Computed values

crystal; symmetry; method; result
Sr2InNbO6; P21/c; Boltzmann equation in r2SCAN; "relative coherence contribution to the lattice thermal conductivity at room temperature (BTE, r2SCAN) 14.00 %; anisotropy factor κ_lat(max)/κ_lat(min) at room temperature from the BTE with the r2SCAN meta-GGA 1.08; lattice contribution to the thermal conductivity along the least conducting axis at room temperature, calculated by solving the BTE with the r²SCAN functional 3.50 W m⁻¹ K⁻¹; r2SCAN BTE mode-averaged phonon linewidth normalized by frequency at room temperature 3.10 %; κl,avg at room temperature (r²SCAN) 3.64 W m⁻¹ K⁻¹"
HgP4Si2Zn; I-4; Boltzmann equation in r2SCAN; "relative coherence contribution to the lattice thermal conductivity at room temperature (BTE, r2SCAN) 1.00 %; anisotropy factor κ_lat(max)/κ_lat(min) at room temperature from the BTE with the r2SCAN meta-GGA 1.12; lattice contribution to the thermal conductivity along the least conducting axis at room temperature, calculated by solving the BTE with the r²SCAN functional 7.92 W m⁻¹ K⁻¹; r2SCAN BTE mode-averaged phonon linewidth normalized by frequency at room temperature 1.00 %; κl,avg at room temperature (r²SCAN) 8.5 W m⁻¹ K⁻¹"
P2Sn2Sr; R-3m; Boltzmann equation in r2SCAN; "relative coherence contribution to the lattice thermal conductivity at room temperature (BTE, r2SCAN) 1.83 %; r2SCAN+vdW average phonon linewidth-to-frequency ratio at room temperature 1.0 %"
monoclinic Dy2O3; C2/m; Boltzmann equation in r2SCAN; "relative coherence contribution to the lattice thermal conductivity at room temperature (BTE, r2SCAN) 12.21 %; κL,max/κL,min (r2SCAN, 300 K) 1.33; κ_lat along the lowest-conductivity axis (T = 300 K, r²SCAN) 3.43 W m⁻¹ K⁻¹; mode-averaged phonon linewidth normalized by frequency at room temperature with the r2SCAN meta-GGA 3.9 %; average κL at room temperature (BTE, r2SCAN) 3.90 W m⁻¹ K⁻¹"
S2TeY2; Immm; Boltzmann equation in r2SCAN+rVV10; "relative coherence contribution to the lattice thermal conductivity at room temperature (BTE, r2SCAN) 2.30 %; anisotropy factor κ_lat(max)/κ_lat(min) at room temperature from the BTE with the r2SCAN meta-GGA 1.58; lattice contribution to the thermal conductivity along the least conducting axis at room temperature, calculated by solving the BTE with the r²SCAN functional 3.62 W m⁻¹ K⁻¹; r2SCAN BTE mode-averaged phonon linewidth normalized by frequency at room temperature 5.91 %; average κL at room temperature (BTE, r2SCAN) 4.92 W m⁻¹ K⁻¹"
AlAsO4; P3121; Boltzmann equation in r2SCAN+rVV10; "relative coherence contribution to the lattice thermal conductivity at room temperature (BTE, r2SCAN) 7.66 %; anisotropy factor κ_lat(max)/κ_lat(min) at room temperature from the BTE with the r2SCAN meta-GGA 1.99; lattice contribution to the thermal conductivity along the least conducting axis at room temperature, calculated by solving the BTE with the r²SCAN functional 4.05 W m⁻¹ K⁻¹; r2SCAN BTE mode-averaged phonon linewidth normalized by frequency at room temperature 1.63 %; r²SCAN+rVV10 κl,avg at room temperature 5.4 W m⁻¹ K⁻¹"
AlGeO3; P-31m; Boltzmann equation in r2SCAN; "relative coherence contribution to the lattice thermal conductivity at room temperature (BTE, r2SCAN) 1.00 %; anisotropy factor κ_lat(max)/κ_lat(min) at room temperature from the BTE with the r2SCAN meta-GGA 1.53; lattice contribution to the thermal conductivity along the least conducting axis at room temperature, calculated by solving the BTE with the r²SCAN functional 33.06 W m⁻¹ K⁻¹; r2SCAN BTE mode-averaged phonon linewidth normalized by frequency at room temperature 0.60 %; average κL at room temperature (BTE, r2SCAN) 44.71 W m⁻¹ K⁻¹; average lattice thermal conductivity at room temperature for a grain size of 20 nm (r2SCAN) 8.2 W m⁻¹ K⁻¹"
Sr2Ga2S5; P-3m1; Boltzmann equation in r2SCAN+rVV10; "relative coherence contribution to the lattice thermal conductivity at room temperature (BTE, r2SCAN) 2.50 %; anisotropy factor κ_lat(max)/κ_lat(min) at room temperature from the BTE with the r2SCAN meta-GGA 4.95; lattice contribution to the thermal conductivity along the least conducting axis at room temperature, calculated by solving the BTE with the r²SCAN functional 1.37 W m⁻¹ K⁻¹; r2SCAN BTE mode-averaged phonon linewidth normalized by frequency at room temperature 2.07 %; ⟨κ_latt⟩ at room temperature (r2SCAN, plus dispersion for layers and chains) 4.96 W m⁻¹ K⁻¹"
ScGaS3; Cmc21; Boltzmann equation in r2SCAN+rVV10; "relative coherence contribution to the lattice thermal conductivity at room temperature (BTE, r2SCAN) 1.66 %; anisotropy factor κ_lat(max)/κ_lat(min) at room temperature from the BTE with the r2SCAN meta-GGA 8.68; lattice contribution to the thermal conductivity along the least conducting axis at room temperature, calculated by solving the BTE with the r²SCAN functional 1.54 W m⁻¹ K⁻¹; r2SCAN BTE mode-averaged phonon linewidth normalized by frequency at room temperature 1.53 %; average κL at room temperature (BTE, r2SCAN) 7.95 W m⁻¹ K⁻¹"
BiGd2I2; P-3m1; Boltzmann equation in r2SCAN+rVV10; "relative coherence contribution to the lattice thermal conductivity at room temperature (BTE, r2SCAN) 2.40 %; mode-averaged phonon linewidth normalized by frequency at room temperature with the r2SCAN meta-GGA 1.1 %"
AsBePSn; Cc; Boltzmann equation in r2SCAN; "relative coherence contribution to the lattice thermal conductivity at room temperature (BTE, r2SCAN) 0.00 %; κL,max/κL,min (r2SCAN, 300 K) 1.07; κ_lat along the lowest-conductivity axis (T = 300 K, r²SCAN) 26.88 W m⁻¹ K⁻¹; mode-averaged phonon linewidth normalized by frequency at room temperature with the r2SCAN meta-GGA 0.4 %; average κL at room temperature (BTE, r2SCAN) 27.71 W m⁻¹ K⁻¹"
chalcopyrite MgSiAs2; I-42d; Boltzmann equation in r2SCAN; "relative coherence contribution to the lattice thermal conductivity at room temperature (BTE, r2SCAN) 0.61 %; κL,max/κL,min (r2SCAN, 300 K) 1.02; κ_lat along the lowest-conductivity axis (T = 300 K, r²SCAN) 20.92 W m⁻¹ K⁻¹; mode-averaged phonon linewidth normalized by frequency at room temperature with the r2SCAN meta-GGA 0.5 %; average κL at room temperature (BTE, r2SCAN) 21.06 W m⁻¹ K⁻¹"
Ga2MgS2Se2; R-3m; Boltzmann equation in r2SCAN+rVV10; "relative coherence contribution to the lattice thermal conductivity at room temperature (BTE, r2SCAN) 0.97 %; anisotropy factor κ_lat(max)/κ_lat(min) at room temperature from the BTE with the r2SCAN meta-GGA 7.89; lattice contribution to the thermal conductivity along the least conducting axis at room temperature, calculated by solving the BTE with the r²SCAN functional 2.38 W m⁻¹ K⁻¹; r2SCAN BTE mode-averaged phonon linewidth normalized by frequency at room temperature 1.18 %; r²SCAN+rVV10 κl,avg at room temperature 13.3 W m⁻¹ K⁻¹"
Ba2In2O5; Ima2; Boltzmann equation in r2SCAN; "relative coherence contribution to the lattice thermal conductivity at room temperature (BTE, r2SCAN) 13.35 %; anisotropy factor κ_lat(max)/κ_lat(min) at room temperature from the BTE with the r2SCAN meta-GGA 1.12; lattice contribution to the thermal conductivity along the least conducting axis at room temperature, calculated by solving the BTE with the r²SCAN functional 2.63 W m⁻¹ K⁻¹; r2SCAN BTE mode-averaged phonon linewidth normalized by frequency at room temperature 3.32 %; average κL at room temperature (BTE, r2SCAN) 2.76 W m⁻¹ K⁻¹"
B2BaGa2O7; Cmcm; Boltzmann equation in r2SCAN; "relative coherence contribution to the lattice thermal conductivity at room temperature (BTE, r2SCAN) 8.00 %; anisotropy factor κ_lat(max)/κ_lat(min) at room temperature from the BTE with the r2SCAN meta-GGA 1.33; lattice contribution to the thermal conductivity along the least conducting axis at room temperature, calculated by solving the BTE with the r²SCAN functional 3.50 W m⁻¹ K⁻¹; mode-averaged phonon linewidth normalized by frequency at room temperature with the r2SCAN meta-GGA 2.5 %; average κL at room temperature (BTE, r2SCAN) 4.10 W m⁻¹ K⁻¹"
aluminum monosulfide; P63/mmc; Boltzmann equation in r2SCAN+rVV10; "relative coherence contribution to the lattice thermal conductivity at room temperature (BTE, r2SCAN) 0.00 %; anisotropy factor κ_lat(max)/κ_lat(min) at room temperature from the BTE with the r2SCAN meta-GGA 19.04; lattice contribution to the thermal conductivity along the least conducting axis at room temperature, calculated by solving the BTE with the r²SCAN functional 3.04 W m⁻¹ K⁻¹; r2SCAN BTE mode-averaged phonon linewidth normalized by frequency at room temperature 0.60 %; average κL at room temperature (BTE, r2SCAN) 39.54 W m⁻¹ K⁻¹"